[r²SCAN] L12 ScAl3: relative increase in electrical resistivity with temperature at 300 K = 0.41 % per K, 77 K resistivity = 0.45 μΩ-cm, 300 K resistivity of a 8 nm line along the most conductive of the three axes = 26 μΩ-cm, current-weighted electron mean free path at 300 K = 23 nm, Drude lifetime τD at T = 300 K = 22 fs, electronic thermal conductivity κe at 300 K estimated using the Wiedemann-Franz law = 120 W/m·K
[r2SCAN + SOC] monoclinic Cd(OH)2, valence-band holes: Seebeck coefficient S at T = 600 K and doping concentration 1e+18 cm⁻³ = 854 uV/K, Seebeck coefficient S at T = 600 K and doping concentration 1e+19 cm⁻³ = 655 uV/K, Seebeck coefficient S at T = 600 K and doping concentration 1e+20 cm⁻³ = 457 uV/K, Seebeck coefficient S at T = 600 K and doping concentration 1e+21 cm⁻³ = 261 uV/K
[r2SCAN+U] SrCaFe(PO4)2 (P-1), at a temperature of 300 K: lattice thermal conductivity κL of an individual 100 nm crystallite along the a axis = 1.7 W/m·K, κL ∥ b (within one 100 nm grain) = 1.7 W/m·K, intragrain lattice thermal conductivity along c for a grain size of 100 nm = 1.6 W/m·K
[r²SCAN] LaGaF6 (Fm-3m) (remark: has imaginary modes): largest imaginary phonon frequency = -28 1/cm, frequency of the highest phonon mode = 626 1/cm
[r²SCAN] SrZnOS (Cmc2_1): maximum thickness-shear electromechanical coupling coefficient k² = 5.9 %, maximum e31,f of a clamped film = 0.51 C/m2, maximum energy harvesting figure of merit = 3.0 GPa
[r2SCAN+U] V2O3F (Amm2), at a temperature of 300 K: median speed of heat-carrying phonons along the highest-κ direction = 3.5 km/s, median τph (heat carriers, highest-κ direction) = 4.7 ps
[r²SCAN] Ba2Cd(BO3)2 (C2/m), at 600 K: median phonon MFP for thermal transport = 8.4 nm, median group velocity of heat-carrying phonons = 2.3 km/s, median lifetime of heat-carrying phonons = 2.7 ps
[r²SCAN] YScV2O8 (I-4m2): static dielectric constant = 16.1
[HSE06 + SOC] PtGeSe (Pca21): intrinsic S at 600 K = -192 uV/K, intrinsic S at 900 K = -130 uV/K
[r²SCAN] InAl2N3 (Cmc21), at 300 K: ω at 50% κph accumulation (100 nm grains) = 133 1/cm, ω at 90% κph accumulation (100 nm grains) = 369 1/cm
[r2SCAN + SOC] ZnSb2F8 (C2/m), holes: Seebeck coefficient S at T = 600 K and doping concentration 1e+18 cm⁻³ = 779 uV/K, Seebeck coefficient S at T = 600 K and doping concentration 1e+19 cm⁻³ = 581 uV/K, Seebeck coefficient S at T = 600 K and doping concentration 1e+20 cm⁻³ = 383 uV/K, Seebeck coefficient S at T = 600 K and doping concentration 1e+21 cm⁻³ = 184 uV/K
[r²SCAN] ordered Sr0.5Ca0.5F2 (I4_1/amd): √⟨u²⟩ per Cartesian component for Sr at 0 K = 0.039 Å, √⟨u²⟩ per Cartesian component for Ca at 0 K = 0.048 Å, √⟨u²⟩ per Cartesian component for F at 0 K = 0.062 Å
[r²SCAN] BaBiAsO6 (P312), at a temperature of 300 K: ω at 50% κph accumulation (100 nm grains) = 62 1/cm, ω at 90% κph accumulation (100 nm grains) = 161 1/cm
[r2SCAN+U] BaNi2V2O8 (R-3), at 600 K: lattice thermal conductivity along the a axis = 2.4 W/m·K, κph ∥ b = 2.4 W/m·K, lattice part of the thermal conductivity along c = 1.2 W/m·K
[r²SCAN] tetragonal Sr2MgMoO6: high-frequency dielectric constant ε∞ = 4.41, lattice contribution to the permittivity ε_latt = 19.0, refractive index = 2.10, birefringence δ = 0.007, reflectance R (hν < Eg) = 0.126, electronic polarizability = 15.6 Å³ per formula unit
[r2SCAN+U] NiTi2O5 (C2/c): rms vibrational amplitude of O in the a direction at 298 K = 0.075 Å, RMS atomic displacement (O, b axis, 298 K) = 0.070 Å, rms displacement of O along c at 298 K = 0.074 Å